DFT results

Formula & Space group & Case & Functional & Remark & Result \\
\hline
Ag$_2$I$_2$Li$_2$O & I4/mmm, no. 139 & - & GGA-PBEsol & - & calculated density 5.747 g/cm3; average nearest-neighbor distance ⟨d$_{NN}$⟩ 2.291 Å; lattice parameter a 4.523 Å; unit-cell parameter c 14.11 Å; average Ag-site bond length (2 nearest neighbors) 2.261 Å \\
C$_8$NbTa$_7$ & C2/m, no. 12 & ε$_{biax}$ = -1% in the (001) plane & PET-OMat-S (machine-learned potential) & - & cell volume per atom 11.1 Å3/atom \\
CNZr$_2$ & Fmmm, no. 69 & - & revTPSS & doubtful: it includes the strain energy of another functional's geometry & formation enthalpy -1.50 eV/atom \\
KBaZrNbO6 & F-43m & - & DFT-LDA & - & conduction-band effective mass 0.46 mₑ \\